Compound  Space group  Case  Functional  Volume [Å³ per atom]
K3O4Sb  P-43n  -4.5% biaxial strain parallel to (001)  GGA-PBEsol  19.2
Hg5MgS3Te3  P3m1  -  MACE-MPA-0 (machine-learned potential)  31.7
Ni3InSnS2  R-3m  -  r²SCAN+SOC  16.0
CrTiSiC3  P3m1  -  LAK  11.9